First-principles data

PBEsol predicts that C3La2MoW in No. 8 has a near-Fermi-level density of states (DOS, window half-width ≈ 0.2 eV) of 0.409 states/eV per atom, a Voigt–Reuss–Hill shear modulus of 78.75 GPa, an E_VRH of 199.4 GPa, a ν_H of 0.266, a polycrystalline longitudinal elastic wave velocity v_l of 5.299 km s⁻¹ and a S-wave velocity of the polycrystalline material of 2.992 km s⁻¹.
PBEsol gives a neutral germanium-on-aluminum antisite defect in AlBaGe in No. 194 (48-atom cell, chemical potentials of the pure elements) an E_f of -0.2 eV.
r2SCAN+D3(BJ)+SOC predicts that an AuCsSSe2(0 0 1) slab in No. 15 (thickness t = 7.0 Å) (remark: doubtful: it includes the strain energy of another functional's geometry) has an E_surf of 0.2 J/m².
r2SCAN-L gives As substituting for S (site 1 of 6) in Hf2S3Se in P3m1 (4.17% As) (remark: doubtful: the moment doesn't fit the electron count, so bands are partly filled on this k-mesh) a calculated widest DOS gap near the Fermi level E_F of 0.646 eV and a calculated HOMO-LUMO energy gap ΔE_HL of 0.000 eV.
HSE06 gives spinel zinc aluminum selenide a calculated energy band gap of 2.6 eV. In the lab, ZnAl2Se4 (I-4) shows a band gap of 3.5 eV (single crystal, 298 K).
HSE06 gives a neutral vacancy on the calcium sublattice in CaNi3O4 in No. 223 (32-atom simulation cell) a net spin magnetization integrated over the cell of 2 Bohr magnetons and a maximum site-projected spin moment of 0.194 Bohr magnetons.
PBEsol gives a neutral vacancy on the indium sublattice (next to 3 Ag and 6 In) in Ag3Au3In2 in No. 156 (32-atom cell, chemical potentials of the pure elements) an E_f of -0.1 eV.
HSE06 predicts that carbon substituting for arsenic (site 3 of 3) in AlAs3Ga2 in No. 9 (1 in every 24 substituted) (remark: doubtful: it includes the strain energy of another functional's geometry) has a substitutional energy of 3.1 eV.
r2SCAN gives a neutral Pd vacancy (next to 2 Al, 2 Hf and 8 Pd) in HfPd6Al in P4/mmm (32-atom cell) a near-Fermi-level density of states (DOS, window half-width ≈ 0.4 eV) of 0.342 states/eV per atom.
PBEsol predicts that a CaIrO3-type CoF3Na(1 1 0) slab (thickness t = 5.7 Å) has a work function φ of 4.0 eV.
HISS gives Ir5Pt in No. 123 a calculated energy band gap of 0.0 eV.
HSE06 predicts that Ga5GeIn2P2Sb6 in No. 1 (near configuration) has a near-Fermi-level density of states (DOS, window half-width ≈ 0.4 eV) of 0.059 states/eV per atom.